α-cristobalite SiO2(101) with 4.9 Si-H per nm², etch step (*O)3SiH + HF(g) + NH3(g) → (*O)2SiHF + *OH + NH3(g) (HF breaking the Si-O back bond, with NH3 as the proton's relay), 1.63 nm² supercell / HSE06-D3(BJ)//r2SCAN+rVV10 / calculated thin-slab energy gap before the reaction step, taking surface states into account 8.44 eV / vacuum-aligned HOMO level of the starting slab -8.95 eV / slab LUMO energy vs. vacuum before the reaction step -0.51 eV / calculated gap between the highest occupied and lowest unoccupied levels of the thin slab, surface states included, after the step and loss of any gaseous product 8.08 eV / highest occupied energy level of the slab relative to vacuum after the reaction step and removal of any gaseous product -8.73 eV / E_LUMO of the reacted slab (E_vac = 0, any gas product removed) -0.65 eV
amorphous Si3N4 with 4.3 NH2 and 4.3 NH per nm², etch step (*N)SiF3 + HF(g) → *NH + SiF4(g) (HF breaking the last Si-N back bond, with a neighbouring group of the surface as the proton's relay; once the site has reacted with 2 HF; the site also has a dative bond to *NH2), at the Si that starts bonded to F at 1.61, F at 1.61, F at 1.63, N at 1.73 and N at 2.15 Å, whose 1.73 Å bond breaks, 1.16 nm² cell / HSE06-D3(BJ)//r2SCAN+rVV10 (remark: its edge-sharing tetrahedra may be unusually reactive; one patch of a glass that a learned potential made; one site of one small amorphous model; the surface is metastable, as it has a lower form) / calculated gap between the highest occupied and lowest unoccupied levels of the thin slab, surface states included, after the step and loss of any gaseous product 4.46 eV / highest occupied energy level of the slab relative to vacuum after the reaction step and removal of any gaseous product -5.29 eV / E_LUMO of the reacted slab (E_vac = 0, any gas product removed) -0.84 eV
hydrogen-terminated silicon (111) with one Si-H bond per top-layer atom, etch step (*Si)3Si(NH2) + H2O(g) → (*Si)2Si(NH2)(OH) + *SiH (H2O breaking the Si-Si back bond), 1.15 nm² supercell / r2SCAN+rVV10 (remark: its k-points omit Γ, so the gap may be too wide) / calculated thin-slab energy gap before the reaction step, taking surface states into account 1.43 eV / calculated band gap of the thin slab at the transition state, including surface states 1.16 eV / calculated E_gap (thin slab, incl. surface states, products adsorbed) 1.49 eV